{"compound": "As vacancy near where Al2O3 meets the cation-terminated (001) face of In0.5Ga0.5As", "system": "2.0 Å into the In0.5Ga0.5As from interface 1, the upper cation-terminated (001) face of In0.5Ga0.5As against Al2O3, at a site bonded to 2 Ga + 2 In", "method": "HSE06 hybrid DFT", "remark": "one site in one model; one charge is only metastable; includes a wider rearrangement of the stack; this method missed its lab check", "defect level above the In0.5Ga0.5As VBM for a change of charge from +1 to 0 with atoms frozen in the initial-state geometry [eV]": 1.34, "reorganization energy in the final charge state, q = +1 → 0 [eV]": 0.63, "defect level above the In0.5Ga0.5As VBM for a change of charge from 0 to +1 with atoms frozen in the initial-state geometry [eV]": 0.16, "reorganization energy in the final charge state, q = 0 → +1 [eV]": 0.55, "mass-weighted structural difference between the equilibrium geometries in charge states +1 and 0 [amu^½ Å]": 8.9}